Calculated properties

With vdW-DF-cx, we obtain for Ba2CuTeO6 in C2/m an a-axis length of 10.200 Å, a unit cell dimension b of 5.694 Å, a cell length c of 10.211 Å and a ∠(a, c) of 108.19 deg.